DFT results

scheelite-type KReO₄ was studied in r²SCAN+rVV10, where its magnetization M equals 0.00 Bohr magnetons per atom.
Within r2SCAN meta-GGA, monoclinic MgRhCd (No. 14) is found to have a magnetization M of 0.00 Bohr magnetons per atom.
hexagonal Sm₃WO₆Cl₃ (No. 176) was studied in PBE0 (remark: 4f moments left out), where its magnetization M equals 0.00 Bohr magnetons per atom.
Within r²SCAN+rVV10, orthorhombic La₃B₂N₄ (No. 71) is found to have a magnetization M of 0.00 Bohr magnetons per atom.
Within r²SCAN+rVV10, orthorhombic Ca₃In₄Sn (No. 63) is found to have a magnetization M of 0.00 Bohr magnetons per atom.
monoclinic CaMn₄O₈ (No. 14) was studied in r²SCAN+U, where its magnetization M equals 0.00 Bohr magnetons per atom.
Within r2SCAN meta-GGA, monoclinic CaBr₄ (No. 12) is found to have a magnetization M of 0.00 Bohr magnetons per atom.
tetragonal Sc₃MgAg₄ (No. 123) was studied in DFT (PBEsol), where its magnetization M equals 0.00 Bohr magnetons per atom.